{"formula": "Ru (0001), bare", "case": "tricarbonyl(trimethylenemethane)ruthenium adsorbed on a full inhibitor layer of benzenethiol (bound by PhSH → C6H5S* + ½ H2; 1.9 per nm²), less one molecule per cell,, lateral cell area: 1.57 nm²", "xc": "r²SCAN+rVV10", "shortest distance from the molecule's Ru to the surface's Ru [Å]": 2.62, "shortest distance from the molecule's C to the surface's Ru [Å]": 1.96, "height of the precursor's Ru above the undisturbed layer's top heavy atom [Å]": 0.1, "net Bader charge of the adsorbed molecule [e]": -1.28}
{"formula": "dried amorphous SiO2 surface exposing strained Si sites (free OH density 1.4 nm⁻²)", "case": "reaction O-H* + HfCl4 → O-HfCl3* + HCl at a full inhibitor layer of (dimethylamino)trimethylsilane (bound by SiMe3(NMe2) → SiC3H9* + C2H6N*; 0.7 per nm²), lateral cell area: 1.45 nm²", "xc": "rev-vdW-DF2//r²SCAN+rVV10", "remark": "not checked against measurements; one patch of a glass that a learned potential made; the slab has a lower form", "transition-state energy (relative to the separated reactants) [eV]": -0.22, "activation barrier (from the adsorbed state) [eV]": 0.56, "shift of the transition-state energy by the inhibitor (inhibited less uninhibited surface, each at its best site) [eV]": -0.01, "reaction energy (from the separated reactants to the adsorbed products) [eV]": -0.57, "reaction energy (from the separated reactants to the separated products) [eV]": -0.32}
{"formula": "Cu (111), bare", "case": "reaction [C4H9S]* + Si(NCO)4 → NCO* + [C4H9S]Si(NCO)3 at a full inhibitor layer of butanethiol (bound by BuSH → C4H9S* + ½ H2; 6.1 per nm²), 10 Pa gas pressure, 1.48 nm² cell", "xc": "transition-state theory on optB88-vdW//r²SCAN+rVV10", "remark": "not checked against measurements; a surface atom is drawn up, over an unknown barrier; an inhibitor lifts off the surface, over an unknown barrier; from a constrained structure, not a true saddle; with estimated vibrations", "Arrhenius activation energy of the reaction from the adsorbed state (250 °C) [eV]": 3.83, "log10 of the rate constant of the reaction from the adsorbed state in s⁻¹ (250 °C)": -25.1, "log10 of the reaction probability per collision (250 °C)": -38.6}
{"formula": "amorphous HfO2 with 6.7×10¹⁴ OH/cm²", "case": "reaction O-H* + Mo(NMe2)4 → O-Mo(NMe2)3* + HNMe2 (Mo(NMe2)4 = tetrakis(dimethylamido)molybdenum), lateral cell area: 1.19 nm²", "xc": "HSE06-D3(BJ)//r²SCAN+rVV10", "remark": "not checked against measurements; one patch of a glass that a learned potential made; the path was followed in a higher electronic state", "reaction energy (from the separated reactants to the adsorbed products) [eV]": -2.13, "desorption energy of the gaseous product [eV]": 0.72}
{"formula": "bare TiN(100)", "case": "reaction [C4H7O2]* + Ru(EtCp)2 → EtCp* + [C4H7O2]Ru(EtCp)* (Ru(EtCp)2 = bis(ethylcyclopentadienyl)ruthenium) at a full inhibitor layer of butanoic acid (bound by nPrCOOH → C4H7O2* + ½ H2; 5.6 per nm²), less one molecule per cell,, 1.78 nm² cell, gas at 10 Pa", "xc": "transition-state theory on rev-vdW-DF2//r²SCAN+rVV10", "remark": "not checked against measurements; a lower path may exist; from a constrained structure, not a true saddle; the final products' energy is unknown; with estimated vibrations", "log10 of the net rate per site in s⁻¹, ignoring competing reactions (150 °C)": -64.0, "log10 of the net rate per site in s⁻¹, ignoring competing reactions (250 °C)": -52.0, "log10 of the net rate per site in s⁻¹, ignoring competing reactions (350 °C)": -43.7}
{"formula": "bare C54-TiSi2(001)", "case": "tetrakis(dimethylamido)hafnium adsorbed on a full inhibitor layer of (dimethylamino)trimethylsilane (bound by SiMe3(NMe2) → SiC3H9* + C2H6N*; 1.3 per nm²), less one molecule per cell,, 1.57 nm² cell", "xc": "rev-vdW-DF2//r²SCAN+rVV10", "remark": "not checked against measurements; includes a rearrangement of the surface; the slab has a lower form", "molecular adsorption energy (negative if bound) [eV]": -2.94}
{"formula": "Mo(110) surface covered by half a monolayer of oxygen on triply coordinated sites in a (2×1) pattern", "case": "HfCl4 adsorbed on a full inhibitor layer of butanethiol (bound by BuSH → C4H9S* + ½ H2; 5.0 per nm²), lateral cell area: 1.82 nm²", "xc": "optB88-vdW//r²SCAN+rVV10", "remark": "not checked against measurements", "molecular adsorption energy (negative if bound) [eV]": -0.64}
{"formula": "Pt (111), bare", "case": "H2 adsorbed on a full inhibitor layer of pyridine (bound by pyridine → C5H4N* + ½ H2; 4.2 per nm²), 10 Pa gas pressure, 1.67 nm² cell", "xc": "transition-state theory on optB88-vdW//r²SCAN+rVV10", "remark": "r2SCAN+rVV10 missed its lab check on layers' densities and losses", "log10 of the equilibrium fractional coverage by the intact molecule, ignoring reactions (250 °C)": -7.6}
{"formula": "W (110), bare", "case": "reaction [C6H5N]H* + Ta(NtBu)(NMe2)3 → [C6H5N]Ta(NtBu)(NMe2)2* + HNMe2 (Ta(NtBu)(NMe2)3 = (tert-butylimido)tris(dimethylamido)tantalum) at a full inhibitor layer of aniline (bound by aniline → C6H6N* + ½ H2; 2.7 per nm²), less one molecule per cell,, lateral cell area: 1.48 nm²", "xc": "r²SCAN+rVV10", "remark": "not checked against measurements", "reaction energy (from the separated reactants to the adsorbed products) [eV]": -1.27, "reaction energy (from the separated reactants to the separated products) [eV]": -0.96}
{"formula": "AlN(0001), with NH2 on three in four of the top Al atoms and NH3 on the rest, carrying the product of N-H* + Ru(cymene)(chd) → N-Ru(cymene)(chd·H)*", "case": "reaction Ru(cymene)(chd·H)* + H2 → Ru(chd·H)(H2)* + cymene (with the co-reactant's H-H bond parted), 10 Pa gas pressure, 1.00 nm² cell", "xc": "transition-state theory on optB88-vdW//r²SCAN+rVV10", "remark": "not checked against measurements; a lower path may exist; crowded by its periodic images; the ligand could probably leave far faster unaided; the polar slab has an unscreened field; the precursor's own reaction is doubtful; the reference surface relaxed to a lower form", "log10 of the reverse rate constant in s⁻¹ (250 °C)": 4.3, "log10 of the reaction probability per collision (250 °C)": -1.1}
{"formula": "disordered RuO2 layer on Ru(0001), with 3.8 OH per nm² (a model of ruthenium's native oxide)", "case": "bis(tert-butylimido)bis(dimethylamido)molybdenum adsorbed, 1.57 nm² cell, gas at 10 Pa", "xc": "transition-state theory on rev-vdW-DF2//r²SCAN+rVV10", "remark": "not checked against measurements; includes a change of the surface's moments; its electronic state is in doubt; one patch of a glass that a learned potential made", "log10 of the equilibrium fractional coverage by the intact molecule, ignoring reactions (250 °C)": 0.0}
{"formula": "wurtzite CoO(0001) with 5.7 bridging OH per nm² (a model of cobalt's native oxide)", "case": "MoO2Cl2 adsorbed on a full inhibitor layer of 3-hexyne (bound by hexyne + H* → C6H11*; 2.8 per nm²), less one molecule per cell,, 1.40 nm² cell", "xc": "transition-state theory on HSE06-D3(BJ)//r²SCAN+rVV10", "remark": "not checked against measurements; with estimated vibrations", "Arrhenius activation energy of molecular desorption (400 °C) [eV]": 1.98, "log10 of the rate constant of molecular desorption in s⁻¹ (250 °C)": -1.4, "log10 of the rate constant of molecular desorption in s⁻¹ (400 °C)": 2.9, "log10 of the rate constant of molecular desorption in s⁻¹ (550 °C)": 5.6}